First-principles data

Task: estimate the DFT (r2SCAN) result for rhombohedral Cr3S8 in R-3, No. 148.
Answer: net magnetic moment 0.73 μB/atom

Task: estimate the hybrid DFT (HSE06) result for Sr2PtO3 in Immm.
Answer: net magnetic moment 0.00 μB/atom

Task: estimate the DFT (r2SCAN) result for monoclinic RuReO4 in C2/m, No. 12.
Answer: net magnetic moment 0.13 μB/atom

Q: What does DFT (r2SCAN) give for cubic Na2MgRhH6 in Fm-3m, No. 225?
A: The net magnetic moment is 0.00 μB/atom.

Q: What does r²SCAN+U give for monoclinic Sr2CoIrO6 in C2/m, No. 12?
A: The net magnetic moment is 0.00 μB/atom.

Q: What does DFT (r2SCAN) give for orthorhombic TlBiF6 in Pmn2_1, No. 31?
A: The net magnetic moment is 0.00 μB/atom.

Task: estimate the DFT (r2SCAN) result for cubic PuFeH8 in Fm-3m, No. 225.
Answer: net magnetic moment 0.00 μB/atom

Task: estimate the DFT (r2SCAN) result for triclinic BaHB2O4(OH) in P1, No. 1.
Answer: net magnetic moment 0.00 μB/atom

Task: estimate the hybrid DFT (HSE06) result for hexagonal Li2S in P-62m, No. 189.
Answer: net magnetic moment 0.00 μB/atom

Q: What does DFT (r2SCAN) give for hexagonal Sc3NiAl3B2 in P-62m, No. 189?
A: The net magnetic moment is 0.00 μB/atom.

Task: estimate the DFT-PBE result for CaNiGeH in P4/nmm.
Answer: net magnetic moment 0.00 μB/atom

Q: What does r²SCANh give for rhombohedral CsLuO2 in R3m, No. 160?
A: The net magnetic moment is 0.00 μB/atom.

Q: What does r²SCAN+rVV10 give for monoclinic SrZrGeO5 in C2/c, No. 15?
A: The net magnetic moment is 0.00 μB/atom.

Task: estimate the DFT (r2SCAN) result for hexagonal ThMn2Al3 in P6/mmm, No. 191.
Answer: net magnetic moment 1.12 μB/atom

Q: What does DFT (r2SCAN) give for monoclinic KLaNbMoO6 in P2_1, No. 4?
A: The net magnetic moment is 0.02 μB/atom.

Q: What does DFT (r2SCAN) give for La2Be2TiO7 in C2/c?
A: The net magnetic moment is 0.00 μB/atom.

Q: What does r²SCAN+rVV10 give for tetragonal Na3Cu8Se8 in P4/mmm, No. 123?
A: The net magnetic moment is 0.00 μB/atom.

Task: estimate the r²SCANh result for BeWN2 in Pnnm.
Answer: net magnetic moment 0.00 μB/atom

Task: estimate the hybrid DFT (HSE06) result for hexagonal YZn3N3 in P6_3/m, No. 176.
Answer: net magnetic moment 0.00 μB/atom

Q: What does DFT (r2SCAN) give for tetragonal Be2(SO4)F2 in I-42d, No. 122?
A: The net magnetic moment is 0.00 μB/atom.

Q: What does DFT (r2SCAN) give for tetragonal Ti2Ru4GaAs in P4/mmm, No. 123?
A: The net magnetic moment is 0.00 μB/atom.

Q: What does r²SCAN+rVV10 give for rhombohedral CaPtF6 in R-3, No. 148?
A: The net magnetic moment is 0.00 μB/atom.

Task: estimate the DFT (r2SCAN) result for Li2Si2O5 in C2221.
Answer: net magnetic moment 0.00 μB/atom

Q: What does DFT (r2SCAN) give for trigonal Co2Ni7H3 in P-31m, No. 162?
A: The net magnetic moment is 0.61 μB/atom.

Task: estimate the r²SCAN+rVV10 result for trigonal AgC2N3 in P3_121, No. 152.
Answer: net magnetic moment 0.00 μB/atom

Task: estimate the DFT (r2SCAN) result for orthorhombic Na2Mn3S4 in C222, No. 21.
Answer: net magnetic moment 0.00 μB/atom

Q: What does DFT (r2SCAN) give for Li6Mn4As5 in C2?
A: The net magnetic moment is 0.60 μB/atom.

Q: What does r²SCAN+rVV10 give for rhombohedral K3NaW2Tc2O12 in R-3m, No. 166?
A: The net magnetic moment is 0.00 μB/atom.

Task: estimate the DFT-PBE result for orthorhombic CdAlIrS4 in Imma, No. 74.
Answer: net magnetic moment 0.00 μB/atom

Task: estimate the DFT (r2SCAN) result for corundum (Al2O3).
Answer: net magnetic moment 0.00 μB/atom

Q: What does r²SCAN+U give for trigonal LiVMoCl6 in P312, No. 149?
A: The net magnetic moment is 0.67 μB/atom.

Q: What does hybrid DFT (HSE06) give for tetragonal CeSiO4 in I4_1/amd, No. 141?
A: The net magnetic moment is 0.00 μB/atom.